compound, space group, theory, result
Cr1 F6 Na1 Zn1, "P-31c, no. 163", r2SCAN+U shifted to the HSE06 gap, index of refraction at 589 nm for light polarized perpendicular to the c-axis 1.49; refractive index for 589 nm light polarised parallel to the c-axis 1.45
Co3 Fe1 O12 Sr6, "C2, no. 5", r2SCAN+U shifted to the HSE06 gap, index of refraction at 589 nm along a principal axis tilted 35° from a 2.07; refractive index along the b axis at 589 nm 2.08; n at 589 nm along the indicatrix axis 41° from the crystallographic c axis 2.34
Ba6 P3 Sb1, "P2_1/m, no. 11", r2SCAN+rVV10 shifted to the HSE06 gap, refractive index along the b axis at 589 nm 3.16; index of refraction at 589 nm along a principal axis tilted 50° from a 3.32; n at 589 nm along the indicatrix axis 33° from the crystallographic c axis 3.66
C7H13IO5, "C2, no. 5", r2SCAN+rVV10 shifted to the HSE06 gap, refractive index along the b axis at 589 nm 1.66; n at 589 nm along the indicatrix axis 3° from the crystallographic c axis 1.68; RI at 589 nm (almost normal to the bc plane) 1.82
F6 Fe1 V1, "R-3, no. 148", r2SCAN+U shifted to the HSE06 gap, index of refraction at 589 nm for light polarized perpendicular to the c-axis 1.77; refractive index for 589 nm light polarised parallel to the c-axis 1.80
N2 Sr1 Zr1, "R-3m, no. 166", r2SCAN shifted to the HSE06 gap, index of refraction at 589 nm for light polarized perpendicular to the c-axis 3.35; refractive index for 589 nm light polarised parallel to the c-axis 3.19
Mg1 O8 Pb1 S2, "C2/m, no. 12", r2SCAN shifted to the HSE06 gap + spin-orbit coupling, "index of refraction at 589 nm along a principal axis tilted 3° from a 1.73; refractive index along the b axis at 589 nm 1.73; refractive index (589 nm, nearly ⊥ ab plane) 1.76"
F5 Na1 Pu1, "P-1, no. 2", r2SCAN shifted to the HSE06 gap, index of refraction at 589 nm along a principal axis tilted 35° from a 1.56; n at 589 nm along the indicatrix axis 25° from the crystallographic c axis 1.58; RI at 589 nm (vibration direction 45° from b) 1.60
DyCu(TeO3)2Cl, P21/c, r2SCAN shifted to the HSE06 gap, n at 589 nm along the indicatrix axis 3° from the crystallographic c axis 1.86; refractive index along the b axis at 589 nm 1.96; RI at 589 nm (almost normal to the bc plane) 2.04
cryolite-type trisodium hexafluoromanganate, -, r2SCAN+U shifted to the HSE06 gap, n at 589 nm along the indicatrix axis 57° from the crystallographic c axis 1.39; refractive index along the b axis at 589 nm 1.45; index of refraction at 589 nm along a principal axis tilted 24° from a 1.46
Ga10Si2O19, Cmc21, r2SCAN shifted to the HSE06 gap, n_a(589 nm) 1.77; refractive index along the b axis at 589 nm 1.76; refractive index for 589 nm light polarised parallel to the c-axis 1.77
Ba1 Ge1 Li2 S1 Te3, "Cm, no. 8", r2SCAN+rVV10 shifted to the HSE06 gap, refractive index for 589 nm light polarised parallel to the c-axis 2.67; refractive index n at 589 nm for polarisation normal to (100) 2.77; refractive index along the b axis at 589 nm 2.92
Ba8Al10O5(BO3)12, P-1, r2SCAN shifted to the HSE06 gap, n at 589 nm along the indicatrix axis 45° from the crystallographic c axis 1.63; index of refraction at 589 nm along a principal axis tilted 31° from a 1.66; RI at 589 nm (vibration direction 14° from b) 1.68
Tl3Bi2InS6, C2/m, r2SCAN shifted to the HSE06 gap + spin-orbit coupling, refractive index along the b axis at 589 nm 4.07; index of refraction at 589 nm along a principal axis tilted 22° from a 4.08; n at 589 nm along the indicatrix axis 40° from the crystallographic c axis 4.40
Ca2 O6 Ti1 Zr1, "P2_1/c, no. 14", r2SCAN shifted to the HSE06 gap, "refractive index (589 nm, nearly ⊥ ab plane) 2.14; index of refraction at 589 nm along a principal axis tilted 4° from a 2.15; refractive index along the b axis at 589 nm 2.16"
RbCmO2, "R-3m, no. 166", r2SCAN shifted to the HSE06 gap, index of refraction at 589 nm for light polarized perpendicular to the c-axis 2.04; refractive index for 589 nm light polarised parallel to the c-axis 1.92